Computed values

We ran MACE-MPA-0 (machine-learned potential) on tetragonal DyMoO4 (I4_1/amd) and found that its c44 is 26.17 GPa and its VRH Poisson's ratio is 0.408.
We ran DFT-PBEsol on trigonal InGa2B3As6 (P3m1) and found that its c44 is 35.67 GPa, its VRH Poisson's ratio is 0.283, its theoretical Vickers hardness (Hv, empirical model) is 6.614 GPa, its speed of sound (longitudinal, polycrystalline) is 5.159 km s⁻¹, its polycrystalline shear wave velocity is 2.836 km s⁻¹ and its Debye temperature from elastic constants is 354.6 K.
When RuNi2Pt2Pd (P4/mmm) is calculated with PET-OMat-S (machine-learned potential), the c44 is 120.9 GPa, the VRH Poisson's ratio is 0.311, the speed of sound (longitudinal, polycrystalline) is 4.817 km s⁻¹, the polycrystalline shear wave velocity is 2.525 km s⁻¹ and the Debye temperature from elastic constants is 351.4 K.
We ran PET-OMAD-S (machine-learned potential) on trigonal NaScW2O8 (P-3m1) and found that its c44 is 12.24 GPa, its VRH Poisson's ratio is 0.315, its speed of sound (longitudinal, polycrystalline) is 3.611 km s⁻¹, its polycrystalline shear wave velocity is 1.878 km s⁻¹ and its Debye temperature from elastic constants is 249.5 K.
When cubic IrIn2 (Fm-3m) (on the lattice of IrPb2) is calculated with DFT-PBEsol, the c44 is 31.16 GPa, the VRH Poisson's ratio is 0.290, the speed of sound (longitudinal, polycrystalline) is 3.201 km s⁻¹, the polycrystalline shear wave velocity is 1.741 km s⁻¹ and the Debye temperature from elastic constants is 201.2 K.
When trigonal Mg2TaS3 (P-3m1) is calculated with SevenNet-0 (machine-learned potential), the c44 is 36.66 GPa, the VRH Poisson's ratio is 0.380, the speed of sound (longitudinal, polycrystalline) is 5.471 km s⁻¹, the polycrystalline shear wave velocity is 2.410 km s⁻¹ and the Debye temperature from elastic constants is 316.1 K.
When Sc5Hf3O8 (R-3m) is calculated with SevenNet-l3i5 (machine-learned potential), the c44 is 64.37 GPa, the VRH Poisson's ratio is 0.370, the speed of sound (longitudinal, polycrystalline) is 5.302 km s⁻¹, the polycrystalline shear wave velocity is 2.409 km s⁻¹ and the Debye temperature from elastic constants is 358.7 K.
When WNi7 (P-6m2) is calculated with PET-OMat-S (machine-learned potential), the c44 is 68.35 GPa, the VRH Poisson's ratio is 0.327, the speed of sound (longitudinal, polycrystalline) is 5.549 km s⁻¹, the polycrystalline shear wave velocity is 2.814 km s⁻¹ and the Debye temperature from elastic constants is 418.0 K.
When Ti5WRe4 (P4/mmm) (at 4 GPa) is calculated with MACE-MPA-0 (machine-learned potential), the c44 is 66.19 GPa, the VRH Poisson's ratio is 0.377, the speed of sound (longitudinal, polycrystalline) is 5.163 km s⁻¹, the polycrystalline shear wave velocity is 2.293 km s⁻¹ and the Debye temperature from elastic constants is 312.4 K.
We ran SevenNet-0 (machine-learned potential) on Cd4ScAlO7 (P63/mmc) and found that its c44 is 18.09 GPa, its VRH Poisson's ratio is 0.400, its speed of sound (longitudinal, polycrystalline) is 5.177 km s⁻¹, its polycrystalline shear wave velocity is 2.112 km s⁻¹ and its Debye temperature from elastic constants is 292.7 K.
We ran MACE-MPA-0 (machine-learned potential) on tetragonal LiGaGeSe4 (I-4) and found that its c44 is 24.72 GPa, its VRH Poisson's ratio is 0.260, its speed of sound (longitudinal, polycrystalline) is 3.183 km s⁻¹, its polycrystalline shear wave velocity is 1.814 km s⁻¹ and its Debye temperature from elastic constants is 203.6 K.
We ran DFT-PBEsol on rhombohedral HgGaSbS (R3m) and found that its c44 is 21.34 GPa, its VRH Poisson's ratio is 0.302, its speed of sound (longitudinal, polycrystalline) is 3.609 km s⁻¹, its polycrystalline shear wave velocity is 1.920 km s⁻¹ and its Debye temperature from elastic constants is 212.8 K.